| compound | space group | case | theory | result | experiment |
|---|---|---|---|---|---|
| Zr2WTi2C5 | R-3m | R-3m order with 25% unlike pairs | PBEsol | C33 506.5 GPa; C44 207.5 GPa; ΔE relative to the R-3m ordered structure (0% unlike pairs) 5.616 meV/atom; ν_VRH 0.214; v_L (polycrystal) 8.237 km/s; aggregate shear-wave velocity V_S 4.968 km/s | - |
| Hf2Si | I4/mcm | - | PBEsol | C33 285.2 GPa; C44 126.6 GPa; ν_VRH 0.214; v_L (polycrystal) 4.963 km/s; aggregate shear-wave velocity V_S 2.995 km/s; θ_D from elastic constants 375.0 K | - |
| CsCdCl2Br | P4/mmm, tetragonal | - | CAM-B3LYP | C33 52.73 GPa; C44 12.20 GPa; ν_VRH 0.300; v_L (polycrystal) 3.513 km/s; aggregate shear-wave velocity V_S 1.877 km/s; θ_D from elastic constants 197.9 K | - |
| LiNbO3 | R3m, rhombohedral | - | PBEsol | C33 200.0 GPa; C44 12.84 GPa; ν_VRH 0.392 | LiNbO3 (R3c): Poisson's ratio 0.25 |
| Ti4InO3 | P6_3/mmc, hexagonal | - | r2SCAN | C33 273.7 GPa; C44 116.1 GPa; ν_VRH 0.292; v_L (polycrystal) 6.925 km/s; aggregate shear-wave velocity V_S 3.754 km/s; θ_D from elastic constants 544.6 K | - |
| La3Ag2NiSn3 | P-62m, hexagonal | - | HSE06 | C33 101.7 GPa; C44 43.83 GPa; ν_VRH 0.289; v_L (polycrystal) 3.812 km/s; aggregate shear-wave velocity V_S 2.077 km/s; θ_D from elastic constants 236.6 K | - |
| La2MnIr3P4 | P-4m2, tetragonal | - | r2SCAN | C33 255.7 GPa; C44 90.34 GPa; ν_VRH 0.283; v_L (polycrystal) 5.272 km/s; aggregate shear-wave velocity V_S 2.902 km/s; θ_D from elastic constants 376.1 K | - |
| UO2H2 | R-3m | - | rVV10 | C33 25.68 GPa; C44 9.03 GPa; ν_VRH 0.249; v_L (polycrystal) 3.006 km/s; aggregate shear-wave velocity V_S 1.737 km/s; θ_D from elastic constants 233.5 K | - |
| Sr2AuP | R3m, rhombohedral | using the Ba2AuP cell parameters | r2SCAN | C33 28.98 GPa; C44 3.20 GPa; ν_VRH 0.277 | - |
| Ca4PS2Cl | I4/mmm, tetragonal | - | HSE06 | C33 89.73 GPa; C44 29.98 GPa; ν_VRH 0.216; v_L (polycrystal) 6.262 km/s; aggregate shear-wave velocity V_S 3.770 km/s; θ_D from elastic constants 430.5 K | - |
| TaNbTe | P4mm, tetragonal | - | rVV10 | C33 63.67 GPa; C44 9.69 GPa; ν_VRH 0.330 | - |
| CaYSeS | P4mm | - | r2SCAN | C33 177.5 GPa; C44 35.05 GPa; ν_VRH 0.233; v_L (polycrystal) 5.646 km/s; aggregate shear-wave velocity V_S 3.330 km/s; θ_D from elastic constants 385.0 K | - |
| LiGaCl4 | I-4 | - | PBEsol | C33 11.33 GPa; C44 5.32 GPa; ν_VRH 0.272; v_L (polycrystal) 2.033 km/s; aggregate shear-wave velocity V_S 1.137 km/s; θ_D from elastic constants 125.5 K | - |
| RuGe2 | P4/mmm | on the lattice of RuSi2 | r2SCAN | C33 534.4 GPa; C44 54.63 GPa; ν_VRH 0.340; v_L (polycrystal) 6.309 km/s; aggregate shear-wave velocity V_S 3.106 km/s; θ_D from elastic constants 427.8 K | - |
| Sc2Ag2Cu2MgIn | P-4m2, tetragonal | - | PBEsol | C33 116.7 GPa; C44 60.12 GPa; ν_VRH 0.328; v_L (polycrystal) 4.569 km/s; aggregate shear-wave velocity V_S 2.311 km/s; θ_D from elastic constants 298.9 K | - |
| TlLuTe2 | P63/mmc | on the lattice of CsLuTe2 | HSE06 | C33 34.75 GPa; C44 6.02 GPa; ν_VRH 0.232; v_L (polycrystal) 2.153 km/s; aggregate shear-wave velocity V_S 1.272 km/s; θ_D from elastic constants 124.3 K | - |
| TaAg6Sb | P4/mmm | - | PBEsol | C33 119.2 GPa; C44 41.24 GPa; ν_VRH 0.406; v_L (polycrystal) 3.662 km/s; aggregate shear-wave velocity V_S 1.460 km/s; θ_D from elastic constants 188.6 K | - |
| Hf3PdNi2 | P4/mmm, tetragonal | - | HSE06 | C33 253.4 GPa; C44 41.69 GPa; ν_VRH 0.355; v_L (polycrystal) 4.223 km/s; aggregate shear-wave velocity V_S 2.003 km/s; θ_D from elastic constants 262.4 K | - |
| Mg2TiNbIr2Zn2 | P-4m2, tetragonal | - | r2SCAN | C33 197.3 GPa; C44 83.25 GPa; ν_VRH 0.343; v_L (polycrystal) 4.911 km/s; aggregate shear-wave velocity V_S 2.403 km/s; θ_D from elastic constants 323.2 K | - |
| RuCuCo2Al4 | I4/mmm | - | r2SCAN | C33 250.6 GPa; C44 137.9 GPa; ν_VRH 0.250; v_L (polycrystal) 7.110 km/s; aggregate shear-wave velocity V_S 4.103 km/s; θ_D from elastic constants 589.5 K | - |
| Cd2GaBiO6 | R3 | on the lattice of Mg2GaBiO6 | PBEsol | C33 258.0 GPa; C44 71.12 GPa; ν_VRH 0.374; v_L (polycrystal) 6.102 km/s; aggregate shear-wave velocity V_S 2.737 km/s; θ_D from elastic constants 413.2 K | - |
| Rh2Al2Sn | P-3m1 | - | HSE06 | C33 266.0 GPa; C44 54.46 GPa; ν_VRH 0.315; v_L (polycrystal) 5.753 km/s; aggregate shear-wave velocity V_S 2.990 km/s; θ_D from elastic constants 390.6 K | - |
| CoPtRu2Al4 | P4mm, tetragonal | - | PBEsol | C33 349.7 GPa; C44 116.5 GPa; ν_VRH 0.293; v_L (polycrystal) 6.135 km/s; aggregate shear-wave velocity V_S 3.320 km/s; θ_D from elastic constants 469.4 K | - |
| Ta2Sn2S7Se | P3m1, trigonal | - | rVV10 | C33 42.11 GPa; C44 11.26 GPa; ν_VRH 0.256 | - |
| Sc4Sb2PSe | P4/mmm, tetragonal | - | HISS | C33 190.9 GPa; C44 44.01 GPa; ν_VRH 0.230; v_L (polycrystal) 5.683 km/s; aggregate shear-wave velocity V_S 3.364 km/s; θ_D from elastic constants 393.7 K | - |
| Nb6WPd | I4/mmm, tetragonal | - | HSE06 | C33 288.2 GPa; C44 65.01 GPa; ν_VRH 0.352; v_L (polycrystal) 5.381 km/s; aggregate shear-wave velocity V_S 2.574 km/s; θ_D from elastic constants 334.0 K | - |
| LaSiNbO6 | P-31c, trigonal | - | r2SCAN | C33 200.9 GPa; C44 58.80 GPa; ν_VRH 0.329; v_L (polycrystal) 6.928 km/s; aggregate shear-wave velocity V_S 3.501 km/s; θ_D from elastic constants 502.1 K | - |
| Ba3OS2 | P-3m1 | P3m1 order with 17% unlike pairs | PBEsol | C33 79.01 GPa; C44 36.39 GPa; frequency of the highest optical mode at Γ in the computed cell 315.1 cm^-1; ΔE relative to the P-3m1 ordered structure (33% unlike pairs) -0.754 meV/atom; ν_VRH 0.302; v_L (polycrystal) 4.137 km/s | - |
| Zr6C2O | P4_2/mnm, tetragonal | - | PBEsol | C33 328.7 GPa; C44 104.7 GPa; ν_VRH 0.280; v_L (polycrystal) 6.569 km/s; aggregate shear-wave velocity V_S 3.631 km/s; θ_D from elastic constants 475.4 K | - |
| BAlPSb | P-4m2, tetragonal | - | r2SCAN | C33 172.5 GPa; C44 49.77 GPa; ν_VRH 0.281; empirical-model Hv 6.926 GPa; v_L (polycrystal) 6.072 km/s; aggregate shear-wave velocity V_S 3.352 km/s | - |
| K2MgGeS4 | I-42m | - | r2SCAN | C33 98.21 GPa; C44 13.41 GPa; ν_VRH 0.252; v_L (polycrystal) 4.466 km/s; aggregate shear-wave velocity V_S 2.572 km/s; θ_D from elastic constants 295.3 K | - |
| KLuO2 | P6_3/mmc, hexagonal | external pressure of 10 GPa | PBEsol+D3(BJ) | C33 238.9 GPa; C44 69.49 GPa; ν_VRH 0.269; v_L (polycrystal) 5.753 km/s; aggregate shear-wave velocity V_S 3.232 km/s; θ_D from elastic constants 450.8 K | - |